compound, space group, system, functional, platinum vacancy energy E_vac with the random-phase approximation (RPA) correction [eV]
Mg1 Pt7, Fm-3m, point defect V_Pt (q = 0), r2SCAN with the RPA's correction, 1.41
Cu3Au-type Pt3Sn, -, point defect V_Pt (q = 0), r2SCAN with the RPA's correction, 0.97
NiAs-type PtBi, -, point defect V_Pt (q = 0), r2SCAN with the RPA's correction, 0.83
Ba1 Pt1, P63/mmc, point defect V_Pt (q = 0), r2SCAN with the RPA's correction, 2.05